Simulation summary

α-cristobalite SiO2(101) surface with 2.4 OSi(CH3)3 and 2.4 OH groups per nm², surface O atom (bonded to Si, and to O of the adsorbate; 5.5 Å below the adsorbate-free surface's top heavy atom) beside adsorbed atomic O, coverage 0.61 per nm²
functional: r2SCAN on r2SCAN+rVV10 geometries
remark: one of several forms of this termination; at best metastable, as a reacted form is lower; a bond of the surface opens; less sure, as electrons probably drifted into a level that the hole pulls down
Bader charge of O with the core hole (hole charge included): -0.49 e